First-principles data

At the r2SCAN level, a vanadium atom occupying a zirconium lattice site (site 2 of 3) in Hf5Zr3C8 (P3m1, no. 156) (on 1 of 9 sublattice sites) shows a lattice constant a of 3.320 Å, a lattice constant c of 20.93 Å, a mean distance from the doped site to its 6 nearest neighbours of 2.200 Å and a change in volume per atom of -1.366 %.
According to r2SCAN, a gold atom occupying a palladium lattice site (Au_Pd) (12-fold site) in PdNi2Ge2 (P1, no. 1) (on 1 of 6 sublattice sites) has a lattice constant a of 3.685 Å, a lattice constant b of 5.292 Å, a lattice constant c of 6.950 Å, a mean distance from the doped site to its 12 nearest neighbours of 2.779 Å and a change in volume per atom of 0.887 %.
At the r2SCAN level, Zr2Nb2CN3 (R3m) shows a lattice constant a of 3.200 Å, a lattice constant c of 31.28 Å, a density of 7.583 g/cm³, a mean distance to the nearest neighbour of 2.238 Å and a shortest distance between two atoms of 2.214 Å.
According to r2SCAN+D3(BJ), a zinc atom occupying a silicon lattice site (Zn_Si) in NbSiSe (P4/nmm, no. 129) (on 1 of 8 sublattice sites) has a lattice constant a of 3.419 Å, a lattice constant c of 9.289 Å, a mean distance from the doped site to its 8 nearest neighbours of 2.541 Å and a change in volume per atom of -0.663 %.
According to PBEsol, CoGaGe (P4/nmm) has a lattice constant a of 3.920 Å, a lattice constant c of 5.454 Å, a density of 7.976 g/cm³, a mean distance to the nearest neighbour of 2.448 Å and a shortest distance between two atoms of 2.434 Å.
At the r2SCAN level, Cu2MoO5 (C2/m, no. 12) shows a lattice constant a of 9.531 Å, a lattice constant b of 6.471 Å, a lattice constant c of 8.027 Å, a density of 4.731 g/cm³, a mean distance to the nearest neighbour of 1.828 Å and a β of the conventional cell of 120.8 °.
According to r2SCAN, CdZn2S3 (Cm, no. 8) has a lattice constant a of 14.57 Å, a lattice constant b of 3.905 Å and a lattice constant c of 9.385 Å.
According to r2SCAN, a lithium atom occupying a molybdenum lattice site (Li_Mo) (site 1 of 2) in alpha-nickel molybdate (C2/m, no. 12) (on 1 of 4 sublattice sites) has a lattice constant a of 9.228 Å, a lattice constant b of 8.733 Å, a lattice constant c of 7.641 Å, a mean distance from the doped site to its 4 nearest neighbours of 2.019 Å and a change in volume per atom of -3.146 %.
According to r2SCAN, a zirconium atom occupying a titanium lattice site (Zr_Ti) in TiRhCo4 (F-43m, no. 216) (on 1 of 4 sublattice sites) (remark: doubtful) has a lattice constant a of 6.667 Å, a mean distance from the doped site to its 16 nearest neighbours of 2.830 Å and a change in volume per atom of 1.591 %.
According to r2SCAN, a nitrogen atom occupying an oxygen lattice site (N_O) (site 6 of 6) in CaLaFeSnO6 (Pc, no. 7) (on 1 of 24 sublattice sites) (remark: not the ground state) has a lattice constant a of 5.534 Å, a lattice constant b of 5.654 Å, a lattice constant c of 9.625 Å, a mean distance from the doped site to its 2 nearest neighbours of 1.971 Å and a change in volume per atom of -0.285 %.
According to r2SCAN, Sc4RuRh2Sn (R-3m, no. 166) has a lattice constant a of 4.632 Å and a lattice constant c of 23.15 Å.
At the r2SCAN level, a mercury atom occupying a gallium lattice site (Hg_Ga) in Fe2CoGaC (P2/m, no. 10) (on 1 of 6 sublattice sites) shows a lattice constant a of 3.806 Å, a lattice constant b of 3.805 Å, a lattice constant c of 3.800 Å, a mean distance from the doped site to its 12 nearest neighbours of 2.770 Å and a change in volume per atom of 1.522 %.
According to r2SCAN, Ca2Ni3P4 (P-4m2, no. 115) has a lattice constant a of 3.879 Å and a lattice constant c of 9.156 Å.
At the r2SCAN level, a beryllium atom occupying a zinc lattice site (Be_Zn) (site 2 of 3) in 6H-zinc sulfide (on 1 of 18 sublattice sites) shows a lattice constant a of 3.787 Å, a lattice constant c of 18.58 Å, a mean distance from the doped site to its 4 nearest neighbours of 2.156 Å and a change in volume per atom of -1.534 %.
According to PBEsol, Au7In2Ga2 (C2/m, no. 12) (remark: doubtful) has a lattice constant a of 12.03 Å.
According to r2SCAN, a zirconium atom occupying a cobalt lattice site (Zr_Co) in γ′-TaCo3 (on 1 of 24 sublattice sites) has a lattice constant a of 3.641 Å, a mean distance from the doped site to its 12 nearest neighbours of 2.670 Å and a change in volume per atom of 3.388 %.
At the r2SCAN level, Y2RhNi3Ga4 (C222, no. 21) shows a lattice constant a of 5.762 Å, a lattice constant b of 5.763 Å and a lattice constant c of 9.838 Å.
According to r2SCAN, a platinum atom occupying a copper lattice site (Pt_Cu) in PdCu4Sb (F-43m, no. 216) (on 1 of 16 sublattice sites) has a lattice constant a of 6.958 Å, a mean distance from the doped site to its 6 nearest neighbours of 2.560 Å and a change in volume per atom of 1.915 %.
According to r2SCAN, a gold atom occupying a palladium lattice site (Au_Pd) (site 2 of 2) in CaPd6In6 (Immm, no. 71) (dopant: Au, 8.33%) has a lattice constant a of 5.645 Å, a lattice constant b of 9.089 Å, a lattice constant c of 9.774 Å, a mean distance from the doped site to its 10 nearest neighbours of 2.872 Å and a change in volume per atom of 0.894 %.
According to r2SCAN, Al4AsSb3 (I-42m, no. 121) has a lattice constant a of 6.053 Å and a lattice constant c of 24.18 Å.
At the r2SCAN level, NbW2MoB4 (Amm2, no. 38) shows a lattice constant a of 6.204 Å, a lattice constant b of 3.191 Å and a lattice constant c of 8.555 Å.
According to HSE06, CsKCd2P2 (C2/m, no. 12) has a lattice constant a of 7.659 Å, a lattice constant b of 4.423 Å, a lattice constant c of 10.83 Å, a density of 4.152 g/cm³, a mean distance to the nearest neighbour of 2.940 Å and a mean distance from K to its 12 nearest neighbours of 3.582 Å.
According to r2SCAN, Ti2Al3 (P4/m) has a lattice constant a of 6.291 Å, a lattice constant c of 4.017 Å, a density of 3.691 g/cm³, a mean distance to the nearest neighbour of 2.709 Å and a shortest distance between two atoms of 2.692 Å.
At the r2SCAN level, a germanium atom occupying an indium lattice site (Ge_In) (site 1 of 6) in In3N2As (P3m1, no. 156) (on 1 of 18 sublattice sites) shows a lattice constant a of 3.766 Å, a lattice constant c of 18.65 Å, a mean distance from the doped site to its nearest neighbour of 1.919 Å and a change in volume per atom of -0.830 %.